DFT results

formula, symmetry, theory, result
Ir2RhMn5, "Cmmm, no. 65", r²SCAN, formation energy from the elements -0.41 eV atom⁻¹
Li2Pt2BC, P63/mmc, "the learned potential PET-MAD, at its own relaxed structure and not DFT's", MLIP-relaxed volume 10.98 Å³ per atom; energy of formation ΔE_f from a machine-learned interatomic potential -0.431 eV atom⁻¹; energy relative to competing phases (MLIP) 102 meV/atom
CrFeBr4, "P21212, no. 18", r2SCAN+U+rVV10, highest magnetic moment on any atom 3.60 μ_B; μ_0M_s 0.00 T; ferromagnetic stabilization energy relative to the lowest competing magnetic order -24 meV per magnetic atom
ZnFe6MnC, "I-4m2, no. 119", r²SCAN, formation energy from the elements 0.09 eV atom⁻¹
Ti3NaK2Se8, "R-3m, no. 166", r²SCAN, net magnetization 0.00 μB per atom
diamminenickel(II) iodide, "P2/m, no. 10", r2SCAN+rVV10, calculated minimum direct band gap 1.52 eV
cobalt(IV) fluoride, "I41md, no. 109", HSE06, formation energy from the elements -1.62 eV atom⁻¹
BeB5P3, "P-42m, no. 111", PBE, bulk modulus 169 GPa